First-principles data

With r2SCAN+rVV10, we obtain for initially unpassivated silver (111) surface with oxygen adsorbed to an areal density of 10.4 atoms/nm² (surface area of 0.86 nm² per cell) (remark: a rebuilt layer, which a real surface needn't reach; from a provisional projection) a mean ICOHP of the intact back bonds to Ag before the modification (lifted surface Ag bonded to 2 O of the added atoms) of -0.67 eV and a mean ICOHP of the intact back bonds to Ag after the modification (lifted surface Ag bonded to 2 O of the added atoms) of -0.38 eV.